According to r2SCAN+rVV10, orthorhombic Cd₄Se₃Te (space group Pmm2) has a total magnetic moment per atom of 0.00 μ_B/atom.

According to r2SCAN+rVV10, tetragonal CoNi₈(301) surface (space group I4/mmm) has a surface energy of 2.53 J m-2.

At the r2SCAN+U level, Li6Mn2O7 (space group C2/c) shows a total magnetic moment per atom of 0.00 μ_B/atom.

At the r2SCAN+rVV10, against HSE06's band edges level, a bismuth dopant on a tellurium site (Bi_Te) in tetragonal CdTe₂Zn (space group I4̄2d) shows an acceptor ionization energy of 0.60 eV and an ionisation energy of the defect's deepest level with respect to the closer band edge of 0.60 eV.

At the DFT-r2SCAN level, monoclinic CoO₃₂Y₁₅ (space group Cm) shows a bulk modulus B of 152 GPa.

At the an optimally tuned hybrid (PBE-based) level, Ca3Ti2O7 (space group Cmc21) shows a calculated lowest direct band gap minus fundamental band gap from the optimally tuned hybrid of 0.05 eV, a tuned short-range Hartree–Fock exchange fraction of 25.6 % and a spread Ω of the Wannier function used in the optimal tuning of 1.18 Å².

At the DFT-r2SCAN level, the (111) surface of Co16SnSi15 (space group Fm-3m) shows a surface energy of 1.11 J m-2.

According to DFT-HSE06, monoclinic Br₂F₂Sn (space group C2/c) has a calculated bandgap of 3.69 eV.